With ωB97X-D3(BJ), we obtain for gaseous RhH(PF3)3 (name: hydridotris(trifluorophosphine)rhodium) a ∠(P–Rh–P)_max of 156 deg. With ωB97X-D3(BJ), we obtain for gaseous RhH(PF3)3⁺ (doublet, cation of: hydridotris(trifluorophosphine)rhodium) a ∠(P–Rh–P)_max of 160 deg.